First-principles data

[optB88-vdW on rev-vdW-DF2 geometries] bare monoclinic WO3(001), ordered monolayer of the thiol C2H6S (R-SH → RS* + H*, R = ethyl, H* on a surface anion), 3.69 molecules per nm², 2 per cell (remark: not checked against measurements; protons moved, so the layer isn't quite the equation's product): ΔE_rxn per molecule (vs uncoated surface + gas, negative if favourable) = -1.25 eV
[RPBE//r2SCAN+rVV10] bare Ru(0001), reaction Si2H6 → SiH3* + SiH3* (dissociative adsorption), 1.01 nm² cell (remark: not checked against measurements; other bonds change too): product energy referenced to the separated reactants = -3.87 eV
[ωB97M-V/SMD//B3LYP-D4 with 12 explicit outer waters] aqueous C10H9N2⁺, singlet, protonated at ring N; ligand, in any protonation state: 2,2′-bipyridine (remark: a structure keeps a stray imaginary mode): avg. total IAO charge on outer H₂O = 0.01 e
[LC-ωPBE-D3(BJ)/SMD//B3LYP-D4 with no outer waters] aqueous conversion of [Pb(NH2OH)2(H2O)3]²⁺ (roughly square pyramidal, singlet, ligand bound by 1 O on N and 1 amine N, protonated at O on N and amine N) to [Pb(NH2OH)2(H2O)2]²⁺ (seesaw, singlet, ligand bound by 1 O on N and 1 amine N, protonated at O on N and amine N), balanced by liquid water; ligand, in any protonation state: hydroxylamine (remark: not checked against measurements): standard free energy change ΔG° at 25 °C = -4.8 kJ/mol
[LAK on r2SCAN geometries] amorphous InGaZnO4 of low density (4.75 g/cm³), O atom (bonded to 2 In and 1 Ga; 3.39 Å from the defect) at an O vacancy holding one H (charge -1; as H on metal; the missing O was bonded to 1 In, 1 Ga and 1 Zn; nearest metals Zn at 1.6 Å, Ga at 2.0 Å, In at 2.5 Å, Ga at 3.2 Å and Zn at 3.7 Å) (remark: such values missed their lab check; a learned potential made the glass; metals trap two of the electrons, and in HSE06 such forms are almost never as stable as charge +1): NQCC C_Q for ¹⁷O = 5.10 MHz
[rev-vdW-DF2//r2SCAN+rVV10] acetic acid adsorbed on fluorinated bixbyite Y2O3(111), with 3.1 bridging F per nm², coverage 0.52 per nm², reacted: split into C2H3O2 (on Y) and H (on O), 1 O-H bond opened (remark: not checked against measurements; other products may be lower): energy change on reactive adsorption of the gas-phase molecule (negative if exothermic) = -2.43 eV
[ωB97M-V//ωB97X-D3(BJ)] dissociation of gas-phase MnCl(CO)₃⁺ into Mn(CO)₃⁺ and Cl (remark: not checked against measurements; far from the other functionals): ΔE_diss(0 K) = 3.67 eV
[harmonic transition-state theory on r2SCAN+rVV10//rev-vdW-DF2] SiClN(CH₃)₂* decomposition to SiN(CH₃)₂* + Cl* on the Si termination of C49-TiSi₂(021) in the a < c < b cell setting (remark: the same calculation in rev-vdW-DF2 missed its lab check on barriers): decadic logarithm of the forward rate coefficient in s⁻¹ at 200 °C = 6.9, decadic logarithm of the forward rate coefficient in s⁻¹ at 300 °C = 8.2, decadic logarithm of the forward rate coefficient in s⁻¹ at 400 °C = 9.0, log10 of the backward rate constant in site⁻¹ s⁻¹ at 300 °C and unit coverages = 2.0